optB88-vdW predicts that a thin (11-20)-oriented layer of Cu1 Sr1 (ca. 8 Å thick) has a theoretical energy gap of 0.00 eV.